DFT results

r2SCAN gives La2PoTe in P4/mmm, No. 123 a crystallographic density Dx of 7.191 g/cm^3, an avg. NN distance rNN of 3.286 Å, an average nearest-neighbor distance around Po (CN = 6) of 3.286 Å and an average nearest-neighbor distance around Te (CN = 6) of 3.286 Å. PBEsol predicts that Nb2VCr in C2, No. 5 has a crystallographic density Dx of 8.078 g/cm^3, an avg. NN distance rNN of 2.585 Å, an average nearest-neighbor distance around V (CN = 14) of 2.862 Å and an average nearest-neighbor distance around Nb (CN = 14) of 2.864 Å. r2SCAN predicts that Ti5S4 in I4/m, No. 87 has a crystallographic density Dx of 4.117 g/cm^3, an avg. NN distance rNN of 2.475 Å, an a of 9.388 Å, a unit-cell parameter c of 3.364 Å and an average nearest-neighbor distance around S (CN = 6) of 2.497 Å. r2SCAN gives GaIn5P3Sb3 in Pmm2, No. 25 a crystallographic density Dx of 5.226 g/cm^3, an avg. NN distance rNN of 2.592 Å, an a of 4.347 Å, a lattice parameter b of 13.09 Å, a unit-cell parameter c of 6.152 Å and an average nearest-neighbor distance around In (CN = 4) of 2.676 Å. r2SCAN predicts that Nb6Ta4MoTi in Imm2, No. 44 has a crystallographic density Dx of 11.12 g/cm^3, an avg. NN distance rNN of 2.810 Å, an a of 4.629 Å, a lattice parameter b of 6.583 Å, a unit-cell parameter c of 13.96 Å and an average nearest-neighbor distance around Mo (CN = 8) of 2.798 Å. r2SCAN gives Hf2Zr2PtAu3 in I4mm, No. 107 a crystallographic density Dx of 14.22 g/cm^3, an avg. NN distance rNN of 2.820 Å, an a of 4.961 Å, a unit-cell parameter c of 12.58 Å, an average nearest-neighbor distance around Au (CN = 14) of 3.112 Å and an average nearest-neighbor distance around Pt (CN = 14) of 3.107 Å. PBEsol predicts that Ba3ZnHgP4 in Cm, No. 8 has a crystallographic density Dx of 5.722 g/cm^3, an avg. NN distance rNN of 2.692 Å, an a of 16.50 Å, a lattice parameter b of 4.397 Å, a unit-cell parameter c of 6.964 Å and a β (conventional cell) of 112.9 °. HSE06 predicts that Na2Sb2Se3S in Pm has a crystallographic density Dx of 4.608 g/cm^3, an avg. NN distance rNN of 2.768 Å, an a of 7.106 Å, a lattice parameter b of 4.066 Å, a unit-cell parameter c of 7.353 Å and a β (conventional cell) of 108.7 °. PBEsol predicts that Ge4Sn4SeS3Te4 in Pm has a crystallographic density Dx of 5.936 g/cm^3, an avg. NN distance rNN of 2.801 Å, an a of 7.157 Å, a lattice parameter b of 4.131 Å, a unit-cell parameter c of 13.93 Å and a β (conventional cell) of 99.87 °. r2SCAN gives CdHg5Te6 in P31m, No. 157 a crystallographic density Dx of 7.316 g/cm^3, an avg. NN distance rNN of 2.846 Å, an a of 8.040 Å, a unit-cell parameter c of 7.626 Å, an average nearest-neighbor distance around Hg (CN = 4) of 2.849 Å and an average nearest-neighbor distance around Cd (CN = 4) of 2.844 Å. r2SCAN gives NbV2W9 in Immm, No. 71 a crystallographic density Dx of 16.41 g/cm^3, an avg. NN distance rNN of 2.700 Å, an a of 4.453 Å, a lattice parameter b of 6.298 Å, a unit-cell parameter c of 13.35 Å and an average nearest-neighbor distance around V (CN = 8) of 2.715 Å. HSE06 predicts that CsK2NaAu2As2 in Pm, No. 6 has a crystallographic density Dx of 5.242 g/cm^3, an avg. NN distance rNN of 2.929 Å, an a of 6.306 Å, a lattice parameter b of 6.166 Å, a unit-cell parameter c of 6.564 Å and a β (conventional cell) of 105.1 °.